| crystal | space group | system | method | W-C bond length (most elongated bond of this type) under a tensile strain of 0% [angstrom] | W-C bond length (most elongated bond of this type) under a tensile strain of 1% [angstrom] | W-C bond length (most elongated bond of this type) under a tensile strain of 2.5% [angstrom] | W-C bond length (most elongated bond of this type) under a tensile strain of 5% [angstrom] | W-C bond length (most elongated bond of this type) under a tensile strain of 7.5% [angstrom] | W-C bond length (most elongated bond of this type) under a tensile strain of 10% [angstrom] |
|---|---|---|---|---|---|---|---|---|---|
| WC | P-6m2, No. 187 | WC-type structure, under a constant hydrostatic pressure of 4 GPa, in tension along [2-1-10], other stresses relaxed, stress and strain counted from the hydrostatic state | DFT (r2SCAN) | 2.192 | 2.198 | 2.207 | 2.224 | 2.242 | 2.261 |